Calculated properties

Within DD-r2SCAN, a Sn_Zn-V_Zn pair in wurtzite ZnO [P63mc, #186] (lowest-energy configuration for each charge state) (remark: not checked against measurements) is found to have a lowest diagonal component of the elastic dipole tensor in its principal axes, for charge state +2 and a Fermi level at the valence band edge (positive if it swells the crystal) of 0.4 eV, a P2 (principal elastic dipole components ordered P1 ≤ P2 ≤ P3, positive = expansive), q = +2, EF = E_VBM of 14.3 eV and a largest elastic dipole eigenvalue at charge +2, Fermi energy at the valence-band maximum (positive if the lattice expands) of 14.4 eV.
Within r2SCAN with semicore states, an O atom (bonded to 1 Ga and 3 Zn at 1.85 to 2.19 Å) in amorphous 1:1:4 indium-gallium-zinc oxide (sample 5, generated by quenching, no defect introduced) (remark: such values missed their lab check; a learned potential made the glass) is found to have a C_Q(¹⁷O) of -2.98 MHz.
Within RPBE on r2SCAN geometries, magnesium in place of an palladium atom in amorphous Pd80Si20 (average over sites) (remark: not checked against measurements; a learned potential made the glass; some hops differ from the host atom's; only 2 sites gave a value; sites were chosen for an easy hop of the host's atom) is found to have a binding energy to a neighboring Pd vacancy (positive = attractive) of 0.07 eV.
Within HSE06, a H_i-O_i pair in monoclinic HfO2 (M_tot = 1 μ_B at q = +2, M_tot = 0 μ_B at q = +1, metastable state at q = +1) (remark: the pair isn't bound at some charges; one vibration describes it poorly; one charge is only metastable; such values missed their lab check) is found to have an energy of the effective phonon mode at charge +2, 1D configuration coordinate for the +2/+1 transition of 24 meV, a dimensionless Huang–Rhys coupling constant S for the defect relaxing in charge state +1 from its charge +2 geometry of 50, an energy of the effective phonon mode at charge +1, 1D configuration coordinate for the +2/+1 transition of 30 meV and an emission linewidth at 0 K for electron capture by the +2 charge state of 0.40 eV.
Within r2SCAN, Al diffusion along the fcc-Ir (001) Σ5 twist grain boundary (remark: this method missed its lab check) is found to have a Q ∥ [310] (incl. any defect formation) of 2.36 eV, a Q ∥ [-130] (incl. any defect formation) of 2.39 eV, an activation energy in the easiest direction minus the bulk value of -1.75 eV and an activation energy in the easiest direction minus the bulk value, plus the segregation energy of -1.94 eV.
an extra H atom at an interstitial site inside free-standing monolayer GaS was studied in rev-vdW-DF2 (remark: such values missed their lab check), where its (−/+) defect level above the top of the valence band equals 1.40 eV, its (−/+) defect level below the bottom of the conduction band equals 1.03 eV and its position of the +1/-1 defect transition level relative to E_vac equals -5.05 eV.
Within RPBE//rev-vdW-DF2, the reaction HCHO* → CH2* + O* on Rh(111) precovered with 1.3 hfac per nm² (1.57 nm² cell, hfac: hexafluoroacetylacetonate) (remark: the clean surface's cell may differ in width) is found to have an ETS(covered) − ETS(clean), both relative to the gas phase of -0.01 eV.
The reaction SiCl2(g) + H* → SiHCl2* (insertion in a surface bond) at a surface Ge atom on (111) face of germanium capped with hydrogen atoms (1.25 nm² surface cell) was studied in ωB97M-V//r2SCAN+rVV10 (remark: not checked against measurements), where its ΔE‡ (from the adsorbed state) equals 0.64 eV, its ETS relative to separated reactants equals 0.32 eV and its activation energy for the back reaction equals 2.21 eV.
Within r2SCAN+rVV10//rev-vdW-DF2, Mo(PF3)6* → Mo(PF3)5* + PF3* on Mo(110) precovered with 4.6 N atoms/nm² (surface cell area 1.75 nm²) (remark: the same calculation in rev-vdW-DF2 missed its lab check on clean surfaces' barriers; the layer rearranges into a higher form than its reference, and a lower one may exist; an adsorbed state may be short-lived; the search may have missed a lower arrangement of the layer; only an estimate, as no saddle converged) is found to have a reverse Ea relative to isolated adsorbed products of 4.70 eV.
Within PBEsol on rescaled r2SCAN geometries, brittle cleavage parallel to the (100) crystallographic plane of orthorhombic NiSi [Pnma, #62] (structure type: MnP, cell edges: b < a < c, plane spacing at cut: 0.73 Å, termination: Si (both sides)) (remark: not checked against measurements) is found to have a rigid W_sep (both faces together, unrelaxed) of 5.05 J/m² and an ideal cleavage strength (rigid separation, estimated at the opening where the r2SCAN stress peaks) of 35.6 GPa.
The band of the O-H stretch of hydrogen-bonded OH bonded to Si (one mode per cell) at the reacting site after the step O-H* + MoCl5 → O-MoCl4* + HCl on α-cristobalite SiO2(101) with 4.9 single silanols per nm² (1.6 nm² cell) was studied in r2SCAN+rVV10 (remark: such values missed their lab check in r2SCAN+rVV10; the product may have lower forms; rough for a hydrogen-bonded group), where its Morse-corrected vibrational frequency equals 3411 cm^-1.
Within r2SCAN, an interstitial Ag in organosilicate glass (SiCOH), CH3/Si = 1/3 (EF at midgap) (remark: not checked against measurements; the glass is a bond-switching model) is found to have a lowest-energy charge state of 1 e.
Within BEEF-vdW on rev-vdW-DF2 geometries, an ordered monolayer of the phosphonic acid C6H6F9O3P (R-PO(OH)2 → RPO3H* + H*, R = 1H,1H,2H,2H-perfluorohexyl, H* on a surface anion) on clean monoclinic ZrO2(-111) (3.38 molecules/nm², 3 per cell) (remark: this kind of calculation missed its lab check; such changes were mostly too negative) is found to have a vacuum level shift ΔE_vac on coating, excluding band bending of 0.58 eV.
The band of the antisymmetric C-H stretch of CH3 bonded to N (mixed with the antisymmetric C-H stretch of CH3 bonded to Si; the higher in wavenumber of 2 such; 2 modes per cell) at the reacting site after the step SiMe2(NMe2)2 → SiMe2(NMe2)* + NMe2* on (0001)-oriented α-Al2O3 with a bare surface (cell area 1.4 nm²) was studied in r2SCAN+rVV10 (remark: such values missed their lab check in r2SCAN+rVV10; other bonds also changed, which the equation doesn't show; the product may have lower forms), where its lowest harmonic frequency in the band equals 3120 cm^-1 and its harmonic wave number of the uppermost mode in the band equals 3130 cm^-1.
the second transition state of water-phase Si-N scission in the silicon nitride model Si(NH2)2(OH)-N(SiH3)2 by a HF/H3PO4 etchant (3 further explicit waters, etchant at 1 mol/L, its parts already together, associative path; at this point: 2 H transfers) was studied in B3LYP-D4/C-PCM, where its Si–N distance to the leaving group equals 1.744 Å and its unsigned wavenumber of the imaginary mode equals 906 cm^-1.
Within DD-PBE0 on HSE06 geometries, an Au_Si-Li_i pair in c-Si (charge 0, spin 1, about C3v symmetry, nucleus: Au with 4 Si at 2.36 to 2.45 Å and 1 Li at 2.48 Å, part of the defect and with the most spin) (remark: the ground state is unsure) is found to have a net spin within the atom's Voronoi cell of 0.326 electrons.
the cleavage of the Si-O bond in the HSQ model cluster SiH2(OSiH3)-OSiH3 by aqueous F⁻ (3 extra explicit H2O, [etchant] = 1 M, associative pathway) was studied in DLPNO-CCSD(T)/CBS//B3LYP-D4 plus ωB97M-V/SMD solvation (remark: this method missed its lab check; rough, as its top isn't a saddle), where its activation free energy at 25 °C (largest rise from the reactants or any earlier minimum) equals 71.0 kJ mol⁻¹ and its log10 of the Eyring rate constant per bond (s⁻¹) at 25 °C and 1 M etchant equals 0.4.
Zn2SnO4 (P4122) with 12.5% Ce substitution for Zn (3.1×10²¹ cm⁻³) (ordered array of neutral impurities, 4 nearest-neighbor O, pure host's r2SCAN lattice, spin-orbit coupling neglected) was studied in TASK on r2SCAN geometries (remark: not checked against measurements), where its Ce character at the bottom of the conduction band equals 2.3 % and its spin splitting at the bottom of the conduction band (E_minority − E_majority) equals 0.033 eV.
Within binary-encounter-Bethe (BEB) theory on G0W0 levels//ωB97X-D3(BJ), gaseous SnH2(py) (name: dihydrido(pyridine)tin) (remark: not checked against measurements) is found to have a total ionisation cross section σ_ion for 8 eV electrons of 0.274 Å², a total ionisation cross section σ_ion for 10 eV electrons of 1.31 Å², a total ionisation cross section σ_ion for 12 eV electrons of 2.82 Å², a total ionisation cross section σ_ion for 15 eV electrons of 5.26 Å², a total ionisation cross section σ_ion for 20 eV electrons of 9.32 Å² and a total ionisation cross section σ_ion for 30 eV electrons of 14.7 Å².
An O atom (neighbours Ga at 1.85 Å (which has 4 O), Ga at 1.92 Å (5 O), In at 2.06 Å (4 O)) in amorphous In-Ga-Zn oxide (In:Ga:Zn = 1:2:1) (defect-free, quenched sample 6, 1 eV broadening, energy scale calibrated to ZnO's measured peak) was studied in LAK with a full core hole on r2SCAN geometries (remark: such values missed their lab check; a learned potential made the glass), where its O K-edge absorption onset at a cross section of 0.25 Mb equals 532.60 eV, its O K-edge absorption centroid position in the 528–548 eV window equals 538.77 eV, its O K-edge XAS peak position (1st of 3 peaks) equals 534.6 eV, its O K-edge XAS peak position (peak 2 of 3) equals 536.7 eV and its O K-edge XAS peak energy E_peak (3rd of 3) equals 540.7 eV.
Vacancy-assisted Ge migration in tetragonal IrO2 [P42/mnm, #136] (Ir-site substitutional–vacancy pair, vacancy also on the Ir site) was studied in PBEsol on r2SCAN geometries (remark: not checked against measurements; activation energies built on it missed their lab check), where its activation energy for migration in the [1-10] direction equals 4.70 eV, its upper bound on the 3D migration barrier equals 4.70 eV and its highest saddle-point energy for solute jumps, relative to the most stable solute–vacancy pair equals 3.26 eV.
A Na_i center in cubic InAl3P4 [P-43m, #215] (ordered phase of the alloy) was studied in DD-RSH-CAM (remark: a lower state may be missing; this method missed its lab check), where its highest thermodynamically stable charge state equals 1 e and its lowest stable net charge equals 0.00 e.
Within r2SCAN+rVV10, the reaction Si-O + HF → Si-F + H-O of one molecule with one Si-O bond in amorphous La2Si2O7 network (at a representative 1.6 Å Si–O bond, with the attacked Si coordinated by 4 O, and the leaving O by 1 Si and 2 La at 124° and 134° to that bond) (remark: a learned potential made the glass; other bonds change too; the molecule splits at another bond first) is found to have a ZPE(products) − ZPE(free reactant molecule) − ZPE(empty glass) of 0.11 eV.
A H_i center in α-quartz GeO2 [P3121, #152] (charge +1, C1 symmetry, local vibrational mode: the 2nd highest of 3, a bend or wag of H across its bond to O) was studied in r2SCAN, where its ω_harm equals 1241 cm^-1 and its harmonic vibrational frequency with ¹⁸O substituted for ¹⁶O at an O site 0.99 Å from the defect H atom equals 1236 cm^-1.